First-principles data

formula, symmetry, system, functional, result
ordered SnS₀.₇₅SeTe₀.₂₅, No. 160, "neutral tellurium antisite on the tin site (next to 3 S and 3 Se), periodic cell with 24 atoms", HSE06, computed maximum gap around the Fermi energy 0.633 eV; computed highest occupied to lowest unoccupied eigenvalue gap 0.633 eV
WTa₂Zr₂C₅, No. 8, -, HSEsol, electronic DOS in a window of about ±0.4 eV centered on the Fermi energy 0.228 states/eV per atom